Computed values

Crystal & System & Functional & Remark & E$_{m}$ (hop into adjacent Ti vacancy) [eV] \\
\hline
Ir_Ti in a-TiN & averaged over sites & RPBE on r²SCAN geometries & not checked against measurements; a learned potential made the glass; some hops don't start from their lowest state; sites were chosen for an easy hop of the host's atom & 0.47 \\
Ag_Ti in a-Ti$_{42}$C$_{17}$N$_{41}$ & averaged over sites & PBEsol on r²SCAN geometries & not checked against measurements; a learned potential made the glass; only 1 site gave a value; sites were chosen for an easy hop of the host's atom & 0.28 \\